DFT results

clean Si(001)-(2×1) surface, band of the wag of SiH2 bonded to two Si (mixed with the twist of SiH2 bonded to two Si; one mode per cell) at the reacting site after the step Si2H6(g) → Si2H5* + H* (at the two atoms of one dimer (bare Si and bare Si)), cell area 2.4 nm² by DFT (PBEsol) (remark: the product may have lower forms) → harmonic wavenumber 606 cm-1
α-quartz SiO2 (P3221, No. 154), complex of a substitutional F impurity at the O site and a substitutional Ge impurity at the Si site, charge 0, C1 symmetry, local vibrational mode: the only one, mainly a stretch of Si-F, in a phonon gap by DFT (r2SCAN) (remark: its lab check passed, but had no case like this) → harmonic wavenumber 947 cm-1, harmonic wavenumber (³⁰Si in place of ²⁸Si at a Si 1.57 Å from the defect's F) 933 cm-1